First-principles data

Crystal; Space group; Case; Theory; Remark; Result; experiment
ScHf3; P63/mmc, No. 194; ε_[0001] = +0.8%, uniaxial; GGA-PBE; -; "density of states within about 0.2 eV of the Fermi level 0.748 states/eV per atom; energy relative to the unstrained cell 0.703 meV/atom; uniaxial stress, positive in tension 1.204 GPa"; -
Ge2SbGaTe5; P3m1; +2.4% uniaxial strain along [0001], other dimensions held; r2SCAN meta-GGA; -; density of states within about 0.2 eV of the Fermi level 0.283 states/eV per atom; -
LuTe2; P4/nmm, No. 129; -; GGA-PBE; doubtful: it includes the strain energy of another functional's geometry; formation energy -0.99 eV/atom; -
Al3B5N8; Pm, No. 6; -; PBE+D3(BJ); doubtful; hole mass (harmonic mean over directions) 1.150 m_e; -
Cu2InScO4; P2/m, No. 10; -; DFT-LDA; without LO-TO splitting; highest zone-center phonon frequency 698 cm-1; -
MnRuCo2Pb2; P-3m1, No. 164; -; GGA-PBE; -; "density 11.95 g/cm³; mean distance to the nearest neighbour 2.670 Å; lattice constant a 4.396 Å; lattice constant c 5.715 Å; mean distance from the Pb site to its 11 nearest neighbours 2.835 Å"; -
InGaAl5As7; Cm; -2% uniaxial strain along [010]; GGA-PBE; -; volume 24.1 Å³/atom; -
YFe4Al8; I4/mmm; -1.6% biaxial strain in the (001) plane; GGA-PBEsol; -; "lattice constant a 8.478 Å; lattice constant c 5.005 Å; density 4.876 g/cm³; mean distance to the nearest neighbour 2.536 Å; shortest distance from Al to its first shell of neighbours 2.474 Å; longest distance from Al to its first shell of neighbours 3.159 Å"; unstrained YFe4Al8 (CeMn4Al8 type (ordered ThMn12), I4/mmm): a = 8.72, c = 5.04 Å (X-ray diffraction)